Calculated properties

r2SCAN+U gives Nd4Ni4O11 (P-1) a density ρ of 7.39 g/cm³, an energy above the convex hull of competing phases of 47 meV per atom and a density of states at the Fermi energy of 0.01 per eV per atom. DFT (r2SCAN) gives Li2NiGa2 (R3m) a magnetic moment per atom of 0.00 μB/atom. DFT (r2SCAN) gives Ti5V2B12 (Immm) a G of 260 GPa and a Young modulus of 589 GPa. DFT (PBE) gives UPtIn (P6_3/mmc) a largest atomic magnetic moment of 2.20 Bohr magnetons, a saturation magnetic polarisation Js of 0.50 T, a magnitude of the spin polarization at the Fermi level of 65 % and an energy of the lowest non-ferromagnetic order relative to the ferromagnetic state of 8 meV per magnetic atom. Experimentally, UPtIn (Fe2P type, P-62m) has a saturation moment per atom of 0.0833 μB (polycrystal, 4.2 K, spontaneous moment).